Simulation summary

Within GGA-PBEsol, Au2AgSn in I-4m2 is found to have an elastic stiffness constant C13 of 106.8 GPa, an elastic stiffness constant C33 of 146.2 GPa, an elastic stiffness constant C44 of 20.66 GPa, a polarization-averaged intraband plasma energy of 6.321 eV, a Drude plasma frequency for light polarized in the basal plane of 6.933 eV and an unscreened plasma frequency along c of 4.871 eV.

Ba2GeSe4 in Ama2 was studied in GGA-PBEsol, where its theoretical energy gap equals 1.68 eV.